Calculated properties

bare hexagonal La2O3(0001), Si atom (bonded to 3 C and Cl) of intact adsorbed SiMe3Cl, coverage 0.83 per nm²
functional: PBEsol ΔSCF on r2SCAN+rVV10 geometries
remark: its lab check passed, but had no case like this; at best metastable, as a reacted form is lower; a little less sure, as it converged slowly
core-level Si 2p3/2 binding energy (from the vacuum level of the adsorbate-free surface, calibrated to one measured line): 106.33 eV

clean Si(100)-p(2×2) surface with asymmetric dimers, surface Si atom (bonded to 3 Si, and to N of the adsorbate; 0.5 Å below the adsorbate-free surface's top heavy atom) beside intact adsorbed EtNH2, surface coverage 0.85 nm⁻²
functional: HSE06 ΔSCF on r2SCAN+rVV10 geometries
core-level Si 2p3/2 binding energy (from the vacuum level of the adsorbate-free surface, calibrated to one measured line): 105.03 eV
core-level Si 2p3/2 binding-energy shift (relative to the substrate's own line): 0.74 eV

β-Si3N4 (0001) surface without adsorbates, surface Si atom (bonded to 3 N, and to C of the adsorbate; 0.2 Å below the adsorbate-free surface's top heavy atom; one of 2 alike) beside reacted SiH3(NiPr2) (split into C6H14NSi (on N and Si), H (on Si) and 2 × H (on N)), surface coverage 0.67 nm⁻²
functional: r2SCAN ΔSCF on r2SCAN+rVV10 geometries
remark: its lab check passed, but had no case like this; the surface is metastable, as it has a lower form; other products may be lower
core-level Si 2p3/2 binding energy (from the vacuum level of the adsorbate-free surface, calibrated to one measured line): 106.95 eV
core-level Si 2p3/2 binding-energy shift (relative to the substrate's own line): 0.14 eV
initial-state part of the Si 2p3/2 shift (relative to the substrate's own line): 0.15 eV
final-state (screening) part of the Si 2p3/2 shift (relative to the substrate's own line): -0.01 eV

clean p(2×2)-reconstructed Si0.5Ge0.5(100) surface with asymmetric dimers, surface Si atom (bonded to Si and 2 Ge, and to F of the adsorbate; 0.4 Å below the adsorbate-free surface's top heavy atom; one of 2 alike) beside reacted XeF2 (split into Xe (with no bond to the surface) and 2 × F (on Si)), surface coverage 0.82 nm⁻²
functional: r2SCAN ΔSCF on r2SCAN+rVV10 geometries
remark: its lab check passed, but had no case like this; one random arrangement of the alloy; other products may be lower
core-level Si 2p3/2 binding energy (from the vacuum level of the adsorbate-free surface, calibrated to one measured line): 104.98 eV
core-level Si 2p3/2 binding-energy shift (relative to the substrate's own line): 0.77 eV
initial-state part of the Si 2p3/2 shift (relative to the substrate's own line): 0.45 eV
final-state (screening) part of the Si 2p3/2 shift (relative to the substrate's own line): 0.32 eV

amorphous HfO2 with 6.7 OH per nm², Si atom (bonded to 4 I, and to 2 O of the surface) of intact adsorbed SiI4, coverage 0.84 per nm²
functional: PBEsol ΔSCF on r2SCAN+rVV10 geometries
remark: its lab check passed, but had no case like this; one small patch, and a learned potential made the glass; at best metastable, as a reacted form is lower
core-level Si 2p3/2 binding energy (from the vacuum level of the adsorbate-free surface, calibrated to one measured line): 106.86 eV

clean (010) face of orthorhombic NiSi (Pnma, shortest axis b), Si atom (in C3H9Si; bonded to 3 C, and to Si of the surface) of reacted SiMe3(NHSiMe3) (split into C3H9Si (on Si) and C3H10NSi (on Si)), surface coverage 0.44 nm⁻²
functional: r2SCAN ΔSCF on r2SCAN+rVV10 geometries
remark: its lab check passed, but had no case like this; the thin slab distorts; the surface is metastable, as it has a lower form; other products may be lower
core-level Si 2p3/2 binding energy (from the Fermi level, calibrated to one measured line): 99.59 eV
core-level Si 2p3/2 binding-energy shift (relative to the substrate's own line): 0.02 eV
initial-state part of the Si 2p3/2 shift (relative to the substrate's own line): -1.01 eV
final-state (screening) part of the Si 2p3/2 shift (relative to the substrate's own line): 1.03 eV